Calculated properties

InGa₄Al₃As₈ [Pm]
functional: GGA-PBEsol
mean separation ⟨d⟩ between arsenic and its 4 closest neighbors: 2.477 Å

Cs₂Zn₂B₂AsP₃O₁₆ [P1]
functional: DFT-LDA
mean separation ⟨d⟩ between arsenic and its 4 closest neighbors: 1.700 Å

In₅GaAsP₂Sb₃ [Pm]
functional: GGA-PBEsol
mean separation ⟨d⟩ between arsenic and its 4 closest neighbors: 2.644 Å
mean separation ⟨d⟩ between phosphorus and its 4 closest neighbors: 2.570 Å

In₄Ga₂Al₂SbAs₇ [Amm2]
functional: GGA-PBEsol
mean separation ⟨d⟩ between arsenic and its 4 closest neighbors: 2.555 Å

GaAlSbAs [I2₁2₁2₁]
functional: GGA-PBEsol
mean separation ⟨d⟩ between arsenic and its 4 closest neighbors: 2.472 Å

In2GaAlSb3As [Pmm2]
functional: DFT-LDA
mean separation ⟨d⟩ between arsenic and its 4 closest neighbors: 2.570 Å

GaAl₅As₂P₄ [Pm]
functional: GGA-PBE
mean separation ⟨d⟩ between arsenic and its 4 closest neighbors: 2.467 Å
mean separation ⟨d⟩ between phosphorus and its 4 closest neighbors: 2.392 Å

Ga₂Al₂As₃P [Pm]
functional: GGA-PBEsol
mean separation ⟨d⟩ between arsenic and its 4 closest neighbors: 2.449 Å
mean separation ⟨d⟩ between phosphorus and its 4 closest neighbors: 2.383 Å

In₃Ga₃As₄PSb [Pm]
functional: GGA-PBE
mean separation ⟨d⟩ between arsenic and its 4 closest neighbors: 2.597 Å
mean separation ⟨d⟩ between phosphorus and its 4 closest neighbors: 2.537 Å

Mn₂AsPO₈ [Amm2]
functional: GGA-PBE
mean separation ⟨d⟩ between arsenic and its 4 closest neighbors: 1.722 Å